First-principles data

Calculations on one H2O molecule in amorphous Y2Si2O7 (at one cell's bottleneck, in a ring of 4 Y, 3 Si and 7 O atoms, centred 1.3 Å from the nearest atom of the undisturbed glass, closest contact H to O 1.39 Å) with transition-state theory on r2SCAN+rVV10 (remark: not checked against measurements; a learned potential made the glass; bonds of the glass change; for the intact gas, which may also react with the glass; one of the path's saddles is unconfirmed, so the barrier may be too low; a lower path may be missing; the top is approximate, as no saddle converged; uncertain by an order of magnitude or more; a real film may be far more permeable) yield a log10 permeability coefficient (mol m⁻¹ s⁻¹ Pa⁻¹) for that cell at 200 °C, dilute gas of -26.4, a log10 permeability coefficient (mol m⁻¹ s⁻¹ Pa⁻¹) for that cell at 400 °C, dilute gas of -23.3 and a log10 permeability coefficient (mol m⁻¹ s⁻¹ Pa⁻¹) for that cell at 900 °C, dilute gas of -20.1.